{"formula": "V7ZnO16", "sg": "No. 81", "xc": "r2SCAN+U", "remark": "the magnetic order is undecided", "net spin moment [Bohr magnetons per atom]": 0.2}